Q: What does r²SCAN give for Fe6IrGe [R-3m]?
A: The density of states at the Fermi level with spin-orbit coupling is 0.62 per eV per atom.

Q: What does r²SCAN+rVV10 give for NiVTe4 [C2/m]?
A: The density of states at the Fermi level with spin-orbit coupling is 0.42 per eV per atom.